Computed values

With RPBE, we obtain for an ordered alloy with indium at a site fraction x = 1/8 on the aluminum sublattice of aluminum nitride [P63mc, no. 186] (wurtzite structure, neutral Al7InN8 cell of symmetry P3m1, in tension along [0001], other stresses relaxed) a true stress at 1% tensile strain of 2.97 GPa, a true stress at 2.5% tensile strain of 7.53 GPa, a true stress at 5% tensile strain of 14.9 GPa, a true stress at 7.5% tensile strain of 21.7 GPa, a true stress at 10% tensile strain of 27.1 GPa and a true stress at 12.5% tensile strain of 29.9 GPa. Calculations on the 11 non-hydroxyl O atoms (those within 4 Å of the defect) at interstitial H (charge +1; as a hydroxyl; nearest metals In at 2.6 Å, In at 2.6 Å, In at 3.0 Å, Ga at 3.0 Å and Zn at 3.3 Å) in InGaZnO4 (amorphous, low density, 4.75 g/cm³) with r²SCAN (remark: not checked against measurements; a learned potential made the glass; without the cell's charged background, about 0.2 eV higher per unit of positive charge) yield a mean initial-state chemical shift in O 1s binding energy with respect to the same sites in the defect-free host of 0.19 eV. With HSE06, we obtain for an As atom (bonded to 2 Al at 2.50 to 2.63 Å, 1 Ga at 2.63 Å and 1 In at 2.79 Å; 1.0 Å into the In0.5Ga0.5As from the interface) in a stack of Al2O3/As-terminated In0.5Ga0.5As(001) (remark: one small model of the interface; the alloy is an ordered stand-in) a ground-state intrinsic atomic orbital (IAO) charge on the arsenic atom of -0.39 e. Calculations on the elementary step CH3CH2C(O)CCCHCHCH* + * → CH3CH2C(O)CCCHCHC* + H* on Mo(321) with optB88-vdW//rev-vdW-DF2 (remark: not checked against measurements) yield a ΔE_rxn (species adsorbed separately) of -0.56 eV.